Computed values

1. Rh (Fm-3m), cleavage through a sheet of La on Rh sites in the (111) plane, 4.0 La per nm² or 1 per 4 primitive cells of the plane, neutral cell, cut between atomic planes 2.19 Å apart, with La in the crystal before cleaving: r2SCAN meta-GGA (remark: r2SCAN probably overstates the clean faces' magnetism) net Bader charge of lanthanum 1.23 e, d_min(La-Rh) 2.687 Å, dilation normal to the plane of the sheet 0.34 Å
2. RhAl (Pm-3m, #221), La diffusing by the vacancy mechanism, substitutional on the Al site, paired with V_Al: r2SCAN meta-GGA Bader charge on La in the most stable configuration 1.21 e, magnetic moment of La in the lowest-energy state 0 Bohr magnetons, relaxation volume in the lowest-energy state 13.6 Å³, shortest La-Rh distance in the lowest-energy state 2.63 Å, shortest La-Al distance in the lowest-energy state 3.09 Å
3. Ta (Im-3m), La on Ta's site: r2SCAN meta-GGA net Bader charge of lanthanum 0.14 e, μ(La) 0 Bohr magnetons, Ω_rel 8.1 Å³, d_min(La-Ta) 2.95 Å
4. amorphous Ta4N with one added La atom, relaxation started from the biggest holes in the network, averaged over sites: r2SCAN meta-GGA (remark: a learned potential made the glass) La Bader charge in the transition state for the lowest-barrier migration hop 0.67 e, Bader atomic volume of La at the saddle point of the lowest-barrier jump 21.5 Å³, on-site magnetic moment of lanthanum at the saddle point of the lowest-activation-energy hop 0 Bohr magnetons, d_min(La–X), X = any atom, at the lowest-energy-barrier saddle point 2.55 Å
5. MoP (P-6m2, #187), La diffusing by the vacancy mechanism, substitutional on the Mo site, paired with V_Mo: r2SCAN meta-GGA (remark: a structure wasn't relaxed in its final electronic state) Bader charge on La in the most stable configuration 1.34 e, magnetic moment of La in the lowest-energy state 0 Bohr magnetons, relaxation volume in the lowest-energy state 17.9 Å³, shortest La-P distance in the lowest-energy state 2.63 Å, shortest La-Mo distance in the lowest-energy state 3.23 Å